Computed values

PtZn2In (I-4m2)
functional: DFT-LDA
electronic DOS in a window of about ±0.2 eV centered on the Fermi energy: 0.163 states/eV per atom
average electron speed at the Fermi level: 11.48 10⁵ m/s

monoclinic InSe (C2/m), +3.38% shear strain between [010] and [100]
functional: PET-MAD-S 1.6+D3(BJ) (machine-learned potential)
strain energy: 2.380 meV per atom
τ: 0.808 GPa